Formula	Case	Method	Remark	Segregation energy from its most stable site in bulk Mo (negative if bound) (most stable site) [eV]
Sn at the Σ5 (310)[001] symmetric tilt grain boundary in bcc Mo	1.27 solute atoms per nm²	DFT-r2SCAN	this method missed its lab check	-0.65